First-principles data

With GGA-PBEsol, we obtain for Al at the Σ3(112)[1-10] symmetric tilt GB in fcc Ir (1.38 solute atoms/nm²) (remark: the same calculation in r2SCAN missed its lab check) a lowest segregation energy E_seg,min with respect to the most stable solute site in bulk Ir (negative if bound) of -0.10 eV.